Simulation summary

TaNbP2 [P-6m2, hexagonal], at 4 GPa by r²SCAN+rVV10 (remark: without LO-TO splitting) → highest Γ-point phonon frequency 414 cm^-1
HfTiN2 [C2, monoclinic] by PET-MAD-S 1.6 (machine-learned potential) → atomic volume 10.7 Å³ per atom
TiSi2GeO8 [P-1], at 12 GPa by LAK → atomic volume 8.6 Å³ per atom
Sn5GeSi10 [P2, monoclinic], +2% biaxial strain parallel to (100) by PET-MAD-S 1.6 (machine-learned potential) → atomic volume 25.0 Å³ per atom